- CaZrSb (P4/nmm): r²SCAN ρ(300 K) 27.4 μΩ-cm
- tetragonal Zr3Tc2Zn (P4/mmm): r²SCAN ρ(300 K) 21.4 μΩ-cm
- Ti4NbC4 (C2/m): r²SCAN ρ(300 K) 20.3 μΩ-cm
- Li2AgGa2 (R-3m): r²SCAN ρ(300 K) 11.0 μΩ-cm
- rhombohedral TaSe (R-3m): GGA-PBEsol ρ(300 K) 91.4 μΩ-cm
- tetragonal Ho2MgGe2 (P4/mbm): r²SCAN ρ(300 K) 34.4 μΩ-cm
- Th5As4Se (Immm): r²SCAN ρ(300 K) 19.2 μΩ-cm
- rock-salt TiN (Fm-3m): r²SCAN ρ(300 K) 16.5 μΩ-cm; vs expt.: resistivity = 25 μΩ cm (rock-salt)
- ZnTi2VN2 (P63/mmc): GGA-PBEsol ρ(300 K) 79.8 μΩ-cm
- tetragonal Nb5S4 (I4/m): r²SCAN ρ(300 K) 102.3 μΩ-cm
- hexagonal CsNd3Se4 (P63/mmc): r²SCAN ρ(300 K) 116.8 μΩ-cm
- orthorhombic ordered TiGe0.25Si1.75 (I212121): r²SCAN ρ(300 K) 14.0 μΩ-cm
- tetragonal BaAuZn2Ge (I4mm): r²SCAN ρ(300 K) 23.3 μΩ-cm
- CsCl-type SrCd: r²SCAN ρ(300 K) 19.8 μΩ-cm
- orthorhombic RhCuGa2 (Cmme): GGA-PBEsol ρ(300 K) 27.1 μΩ-cm
- cubic ordered Hf0.25Zr0.75N (Pm-3m): GGA-PBEsol ρ(300 K) 10.8 μΩ-cm
- rhombohedral BaGa (R-3m): GGA-PBEsol ρ(300 K) 90.8 μΩ-cm
- rhombohedral YZrN2 (R-3m): GGA-PBEsol ρ(300 K) 12.1 μΩ-cm
- hexagonal Sc3Ni2In3 (P-62m): r²SCAN ρ(300 K) 33.4 μΩ-cm
- monoclinic Zr5TaN6 (C2/m): r²SCAN ρ(300 K) 27.6 μΩ-cm
- Zr4Ga2S (C2/m): r²SCAN ρ(300 K) 46.0 μΩ-cm
- orthorhombic Sc2HfSe4 (Cmmm): r²SCAN ρ(300 K) 62.1 μΩ-cm
- tetragonal YIr3P (I4mm): r²SCAN ρ(300 K) 33.0 μΩ-cm
- SrZn5 (P6/mmm): r²SCAN ρ(300 K) 15.2 μΩ-cm
- cubic ZrRu3C (Pm-3m): r²SCAN ρ(300 K) 11.5 μΩ-cm
- cubic Laves phase CaAl2: r²SCAN ρ(300 K) 10.1 μΩ-cm
- monoclinic Tb5AsSe5 (C2/m): r²SCAN ρ(300 K) 28.1 μΩ-cm
- cubic V2MoRu (Fm-3m): r²SCAN ρ(300 K) 15.3 μΩ-cm
- tetragonal TlBa5I4 (I4/m): r²SCAN ρ(300 K) 91.0 μΩ-cm
- rhombohedral In3SnO6 (R-3): r²SCAN ρ(300 K) 16.9 μΩ-cm
- AcIr3Ga2 (P6/mmm): r²SCAN ρ(300 K) 20.7 μΩ-cm
- Nb3B3C (Cmcm): GGA-PBEsol ρ(300 K) 24.3 μΩ-cm